Simulation summary

r2SCAN+U run on Mn7O12 (Im-3) (remark: metallic, and in good metals electrons carry most of the heat) finished: bulk over shear modulus = 2.30, longitudinal sound speed = 8.06 km/s, transverse sound speed = 4.23 km/s, mean sound speed = 4.73 km/s, Debye temperature = 653 K, minimum lattice thermal conductivity = 2.0 W/(m K)
r2SCAN+SOC run on BaZn(BO3)F (P-6) finished: valence spin splitting = 26 meV, conduction spin splitting = 0.00 meV
r2SCAN+U run on LiCoFeO4 (Imma) finished: field gradient Vzz (Li) = 0.023 ×10²¹ V/m², field gradient's asymmetry (Li) = 0.28, quadrupole coupling size (Li) = 0.022 MHz, highest NQR line (Li) = 0.011 MHz, field gradient Vzz (Co) = 1.02 ×10²¹ V/m², field gradient's asymmetry (Co) = 0.82
DFT-r2SCAN run on CuZn3 (Pmmn) finished: field gradient Vzz (Cu) = -0.21 ×10²¹ V/m², field gradient's asymmetry (Cu) = 0.43, quadrupole coupling size (Cu) = 1.11 MHz, highest NQR line (Cu) = 0.572 MHz
r2SCAN+rVV10 run on C4H14Br4N2Sn (P2_1/c) finished: distance to the next valence band = 0.00 eV
DFT-r2SCAN run on Ta3Al2Si4 (C2) finished: volume = 15 Å³/atom
DFT-r2SCAN run on Ba3GaAlSi2 (Imm2) finished: permittivity at 633 nm (ε1) = 7.0, permittivity at 633 nm (ε2) = 13
DFT-r2SCAN run on CsTlCuF6 (Imma) finished: calculated least direct gap = 0.74 eV, calculated band gap with spin-orbit coupling = 0.74 eV